| crystal | symmetry | system | method | remark | result |
|---|---|---|---|---|---|
| C12H14CaN8 | P21/c | - | r²SCAN+rVV10 | - | electron band mass 4.90 mₑ |
| Ce2LaRb3Te6 | C2/m | - | r²SCAN+rVV10 | - | magnitude of the Ce spin magnetic moment with spin-orbit coupling 1.04 μB |
| Pd12TiMg3 | P4/mmm | - | DFT-r2SCAN | metallic, and in good metals electrons carry most of the heat | ratio of bulk to shear moduli (K/G) 3.21; longitudinal sound velocity vL 4.73 km/s; transverse sound velocity 2.22 km/s; Debye sound velocity vD 2.50 km/s; T_Debye 301 K; κph,min 0.84 W m⁻¹ K⁻¹ |
| NpRa2S6 | P42/nmc | - | r²SCAN+rVV10 | - | conduction-band density-of-states effective mass 3.8 mₑ; effective DOS Nc (T = 300 K) 1.8e+20 cm⁻³; gap to the next-higher conduction band in the same spin channel 0.00 eV; energy separation to the opposite-spin conduction band minimum 0.67 eV; effective mass (holes) 2.5 mₑ; m*_DOS,h 2.7 mₑ |
| Zn3RuY4 | Pmmm | 99Ru Mössbauer spectroscopy | DFT-r2SCAN | - | Ru IS vs. Ru metal -0.03 mm/s; Ru Mössbauer quadrupole coupling constant e²qQ 0.32 mm/s; principal component of the electric field gradient at the ruthenium site 4.16 ×10²¹ V/m²; electric field gradient asymmetry η at the ruthenium nucleus 0.06 |
| Sn3Sb8 | R-3m | 119Sn Mössbauer spectroscopy | r²SCAN+rVV10 | - | average Mössbauer isomer shift (IS) referenced to CaSnO3 or SnO2 2.82 mm/s |
| UAgCa2S5 | Cmc21 | - | DFT-r2SCAN | - | ⟨q_Bader⟩(Ag) 0.40 e; ⟨q_Bader⟩(Ca) 1.55 e; ⟨q_Bader⟩(U) 2.15 e; ⟨q_Bader⟩(S) -1.13 e |
| Pd3Te2 | Ibam | - | DFT-r2SCAN | - | ρλ product along the least favorable axis 19.2 ×10⁻¹⁶ Ω m² |
| GaCu5Pd6 | Cmmm | - | DFT-r2SCAN | - | nearest-neighbour bond length d(Pd–Cu) 2.56 Å; nearest-neighbour bond length d(Pd–Ga) 2.57 Å |
| NbCuK2Se4 | Fddd | - | r²SCAN+rVV10 | - | average Bader volume per K atom 22.6 Å3; average Bader volume per Cu atom 15.0 Å3; average Bader volume per Nb atom 15.3 Å3; average Bader volume per Se atom 38.0 Å3 |
| InPdTiZr | P4mm | - | DFT-r2SCAN | - | T_MFA 233 K; paramagnetic Curie–Weiss temperature 233 K; magnon band width 322 meV |
| hohmannite (Fe2O(SO4)2·8H2O) | P-1 | - | DFT-HSE06 | - | maximum absolute site-projected moment within Fe spheres 4.01 μB |
| Ru2PdGa3 | Cmmm | - | DFT-r2SCAN | - | enthalpy of formation -0.5 eV per atom |
| CuRhNiZr | Pmmm | - | DFT-r2SCAN | - | average Bader volume per Zr atom 12.2 Å3; average Bader volume per Ni atom 13.5 Å3; average Bader volume per Rh atom 17.6 Å3; average Bader volume per Cu atom 12.8 Å3 |
| ZrCu3Ge2 | C2/m | - | DFT-r2SCAN | - | Zr-4d N(EF) per eV per Zr atom 0.63; Cu-3d N(EF) per eV per Cu atom 0.076; Ge-4s N(EF) per eV per Ge atom 0.015; Ge-4p N(EF) per eV per Ge atom 0.20 |
| Fr5CuO2Se | P4/mmm | - | r²SCAN+rVV10 | - | electron band mass 0.46 mₑ |